r2SCAN+rVV10 predicts that a single Hf adatom on freestanding 1H-MoS2 monolayer with a vertical O_S + O_S substitutional pair (transition-state structure for through-plane migration across the sheet) has an atom-to-midplane distance of the sheet of 0.62 Å, a Bader charge of Hf of 2.02 e, a Hirshfeld magnetic moment of Hf of 0.00 μB, a total magnetization of 0.0 μB, a minimum Hf–O distance of 1.95 Å and a minimum Hf–Mo distance of 2.56 Å. HSE06 on r2SCAN+rVV10 geometries gives tetragonal (P42/nmc) HfO2 with Al on 3.12% of the cation sites, Y on 3.12% of the cation sites and compensating vacancies on 1.56% of the O sites (stress-free, one quasi-random Hf30AlYO63 cell) (remark: not checked against measurements; the tetragonal cell is distorted, and is tetragonal only on average) an energy of the highest filled state with respect to the polar Pca2_1 phase's, with the anions as the alignment reference of -0.06 eV and a conduction-band-minimum shift from the polar Pca21 phase's value, anion-aligned of 0.64 eV. RPBE//r2SCAN+rVV10 predicts that the etch step (*Ge)SiHF2 + HF(g) + H2O(g) → *GeH + H2O(g) + SiHF3(g) (HF breaking the last Si-Ge back bond, with H2O as the proton's relay) on H-terminated Ge(111) (one H per surface Ge atom) (periodic slab with a lateral area of 1.25 nm²) (remark: not checked against measurements) has a total adsorption energy of the two co-adsorbed reactants (negative for exothermic adsorption) of -0.12 eV. PBEsol ΔSCF on r2SCAN geometries predicts that a P-on-S substitution in zinc-blende ZnS (charge +3, atom: P with 2 S at 2.17 to 2.18 Å and 2 Zn at 2.35 to 2.47 Å, part of the defect) (remark: such values missed their lab check, which had only other elements) has a P 2p binding energy minus that of phosphorus substituting for sulfur in charge state -1 of 4.24 eV. LAK with a full core hole on r2SCAN geometries predicts that an O atom (neighbours Zn at 1.94 Å (which has 4 O), Zn at 1.95 Å (4 O), In at 2.11 Å (5 O); 3.9 Å from the defect) at an O vacancy (charge 0; the missing O was bonded to 1 In and 3 Zn; nearest metals Zn at 1.6 Å, Zn at 2.1 Å, Zn at 2.3 Å, In at 2.6 Å and Zn at 3.3 Å) in amorphous In-Zn mixed oxide with a molar In-to-Zn ratio of 1:5 (broadened by 1 eV, energy scale aligned to the experimental peak of ZnO) (remark: not checked against measurements; a learned potential made the glass) has an O K-edge absorption cross section at the 1st of 3 peaks of 0.82 Mb, an O K-edge XAS intensity at the top of peak 2 of 3 (as a cross section) of 0.80 Mb and a photoabsorption cross-section σ at the 3rd of 3 O K-edge peaks of 0.36 Mb. harmonic transition-state theory on r2SCAN+rVV10//rev-vdW-DF2 predicts that the reaction Sc(acac)3* → Sc(acac)2* + acac* on Al/Sc-terminated Al3Sc(111) precovered with 6.9 H per nm² (2.03 nm² cell, acac: acetylacetonate) (remark: the same calculation in rev-vdW-DF2 missed its lab check on clean surfaces' barriers; the search may have missed a lower arrangement of the layer; DFT didn't follow the whole path; may be too fast, as any rise to the separated fragments isn't counted) has a log10 of the rate constant of the forward reaction in s⁻¹ at 200 °C of -1.1, a log10 of the rate constant of the forward reaction in s⁻¹ at 300 °C of 1.5, a log10 of the rate constant of the forward reaction in s⁻¹ at 400 °C of 3.4 and a log10 of the reactive uptake coefficient at 300 °C, excluding site blocking by the layer of -0.7. r2SCAN predicts that a Hf vacancy complexed with a W-on-Hf substitution in baddeleyite-type HfO2 (M_tot = 0 μ_B at q = -2, M_tot = 1 μ_B at q = -3) (remark: this method missed its lab check) has a (2-/3-) defect level above the top of the valence band of 3.31 eV and a (2-/3-) defect level below the bottom of the conduction band of 1.28 eV. r2SCAN+rVV10 predicts that the band of the Si-O stretch of OH bonded to Si (mixed with the motion of the slab's own bonds; one mode per cell) at the reacting site after the step O-MoCl3(OH)* + H2O → O-MoCl2(OH)2* + HCl (earlier: MoCl5 binds at O-H and loses Cl as HCl, then H2O replaces the grafted group's Cl with OH, releasing HCl) on α-cristobalite SiO2(101) with a single-silanol density of 4.9 nm⁻² (lateral cell size 1.6 nm²) (remark: the product may have lower forms) has an avg. bond length (stretching bonds) of 1.621 Å, a longitudinal Cartesian force constant between the bonded atoms of 27.4 eV/Å² and a relative weight of the specified vibration in the band of 71 %. optB88-vdW//rev-vdW-DF2 gives the reaction Rh(MeCp)(chd)* + H* → Rh(chd)* + MeCpH* on Rh(211) precovered with 11.2 H per nm² (1.78 nm² cell, MeCpH: 1-methylcyclopentadiene, chd: 1,3-cyclohexadiene) (remark: the same calculation in rev-vdW-DF2 missed its lab check on clean surfaces' barriers; an adsorbate's ring lies on the surface, and has nearly left its metal; the barrier may be too low, as DFT didn't follow the whole path; only an estimate, as no saddle converged) an E_a relative to separately adsorbed reactants of 1.15 eV. HSE06 gives interstitial Mo in α-Al2O3 (R-3c, #167) (charge +1, spin 1/2, about Ci symmetry, nucleus: Al with 6 O at 1.84 to 1.98 Å, 3.69 Å from the atom with the most spin, mean of 2 alike) an atomic spin population (Voronoi partitioning) of 0.001 electrons. PW6B95-D3(BJ)//ωB97X-D3(BJ) gives the gas-phase reaction Mo(cyclo[CH2CHCHCHCHCHCH])(CO)2 + Si(OH)2(OSiH3)2 → MoH(cyclo[CH2CHCHCHCHCHCH])(OSi(OH)(OSiH3)2)(CO)2 (second reactant: a molecular model of a geminal silanol; surface modeled: silica) (remark: not checked against measurements) an activation enthalpy ΔH‡ at 298 K for the singlet pathway from isolated reactants of -9.8 kJ mol⁻¹. LC-ωPBE-D3(BJ)/SMD//B3LYP-D4 with no outer waters gives the aqueous conversion of [Ga(C5H8NO2)(H2O)4]²⁺ (octahedral, singlet, ligand bound by 1 amine N and 1 carboxyl O) to [Ga(C5H9NO2)(OH)(H2O)3]²⁺ (trigonal bipyramidal, singlet, ligand bound by 1 carboxyl O, protonated at amine N) (balanced by liquid water; ligand, in any protonation state: L-prolinate) (remark: not checked against measurements) a change in standard Gibbs free energy at 25 °C of 15.8 kJ mol⁻¹. HSE06 predicts that interstitial Cr complexed with C on a lattice site in Si-I (total spin moment of 5 μB in the +1 charge state and 4 μB in the 0 charge state, with a metastable structure in the 0 charge state) (remark: the pair isn't bound at some charges; a lower electronic state isn't ruled out) has a generalised configuration coordinate offset ΔQ between the +1 and 0 charge states of 1.10 amu^½ Å and a maximum ionic displacement between the +1 and 0 charge states of 0.10 Å. HSE06 on r2SCAN geometries predicts that an O atom (neighbours Ga at 1.93 Å (which has 5 O), In at 2.11 Å (5 O), Ga at 2.15 Å (5 O); 2.47 Å from the defect) at an O vacancy with one H 4.2 Å away (charge 0; as H on metal; the missing O was bonded to 2 In and 1 Ga; the metals nearest to the vacant site are Ga at 1.9 Å, Zn at 1.9 Å, Zn at 2.3 Å, In at 3.1 Å and Ga at 3.8 Å) in non-crystalline In–Ga–Zn oxide with [In]:[Ga]:[Zn] = 1:3:2 (remark: a learned potential made the glass; this form is never the stable one in HSE06) has a site-projected s spin magnetisation (PAW sphere) of 0.003 electrons and a p component of the local spin magnetization in the PAW sphere of 0.024 electrons. ωB97X-D3(BJ) gives the gas-phase ligand exchange via proton transfer RhH(CO)4 + CH3C(O)OH → Rh(CH3C(O)O)(CO)4 + H2 a length of the newly formed Rh–O bond in the first product of 2.04 Å, a Rh–O Mayer bond order in the first product (new bond) of 0.59, a Hirshfeld atomic charge of rhodium in product 1 of 0.28 e, a new H-H bond length (product 2) of 0.76 Å and a MBO(H–H) for the new bond in product 2 of 1.00. r2SCAN ΔSCF on r2SCAN+rVV10 geometries predicts that an N atom (in C6H18N3Zr; bonded to 2 C and Zr; one of 2 alike) of the adsorbed product of the step N-Zr(NEtMe)3* + NH3 → N-Zr(NH2)(NEtMe)2* + HNEtMe (earlier: Zr(NEtMe)4 binds at N-H and loses NEtMe as HNEtMe) on β-Si3N4(0001) with 6.0 NH2 and 6.0 NH per nm² (coverage 0.67 per nm²) (remark: not checked against measurements; the product may have lower forms) has a ΔE_B(N 1s) relative to N bound to 2 C and Zr in TEMAZr vapor of -1.60 eV, an initial-state part of the N 1s shift (relative to N bonded to 2 C and Zr in gaseous Zr(NEtMe)4) of -0.86 eV and a final-state (screening) part of the N 1s shift (relative to N bonded to 2 C and Zr in gaseous Zr(NEtMe)4) of -0.74 eV.